DFT results

Crystal; Space group; Theory; Result
NaBi3Se5; C2/m; the study of doping limits (r²SCAN+rVV10, against HSE06's band edges); "p-type doping limit above the valence-band top 0.71 eV; n-type doping limit below the conduction-band bottom 0.10 eV"
BeHg2Te3; Cc; the study of doping limits (r²SCAN+rVV10, against HSE06's band edges); "p-type doping limit above the valence-band top -0.44 eV; n-type doping limit below the conduction-band bottom 0.321 eV"
ordered CdTe0.75Se0.25; I-42m; the study of doping limits (r²SCAN+rVV10, against HSE06's band edges); "p-type doping limit above the valence-band top -0.21 eV; n-type doping limit below the conduction-band bottom -0.46 eV"
M′-type neodymium tantalate; -; the study of doping limits (r²SCAN, against HSE06's band edges); "p-type doping limit above the valence-band top 1.05 eV; n-type doping limit below the conduction-band bottom 0.15 eV"
Ba2GaTe4; P21/c; the study of doping limits (r²SCAN+rVV10, against HSE06's band edges); p-type doping limit above the valence-band top 0.29 eV
AlSbTeZn; Pmn21; the study of doping limits (r²SCAN+rVV10, against HSE06's band edges); "p-type doping limit above the valence-band top 0.06 eV; n-type doping limit below the conduction-band bottom 0.857 eV"
alpha-As2BaZn2; -; the study of doping limits (r²SCAN+rVV10, against HSE06's band edges); "p-type doping limit above the valence-band top -0.96 eV; n-type doping limit below the conduction-band bottom -0.05 eV"
Ag2GeSTe2; Cmc21; the study of doping limits (r²SCAN, against HSE06's band edges); p-type doping limit above the valence-band top -0.04 eV
As3Ga5Te3; Pc; the study of doping limits (r²SCAN+rVV10, against HSE06's band edges); "p-type doping limit above the valence-band top -0.38 eV; n-type doping limit below the conduction-band bottom 0.09 eV"
O24Sc11Ta3; P1; the study of doping limits (r²SCAN, against HSE06's band edges); "p-type doping limit above the valence-band top 2.06 eV; n-type doping limit below the conduction-band bottom 1.32 eV; lower doping limit 1.32 eV"
Ba2La2Se5; Cmcm; the study of doping limits (r²SCAN+rVV10, against HSE06's band edges); "p-type doping limit above the valence-band top 1.12 eV; n-type doping limit below the conduction-band bottom -0.649 eV"
CuGaMg2S4; Pmn21; the study of doping limits (r²SCAN, against HSE06's band edges); "p-type doping limit above the valence-band top 0.73 eV; n-type doping limit below the conduction-band bottom 0.89 eV"
GeSc2Te4; R-3m; the study of doping limits (r²SCAN+rVV10, against HSE06's band edges); "p-type doping limit above the valence-band top -0.06 eV; n-type doping limit below the conduction-band bottom 1.44 eV"
antifluorite dicalcium germanide; -; the study of doping limits (r²SCAN+rVV10, against HSE06's band edges); "p-type doping limit above the valence-band top 0.36 eV; n-type doping limit below the conduction-band bottom -1.07 eV"
AgGaSe3Zn; C2221; the study of doping limits (r²SCAN+rVV10, against HSE06's band edges); "p-type doping limit above the valence-band top 0.27 eV; n-type doping limit below the conduction-band bottom 0.522 eV"
Ba4Lu6O13; Iba2; the study of doping limits (r²SCAN, against HSE06's band edges); p-type doping limit above the valence-band top 0.39 eV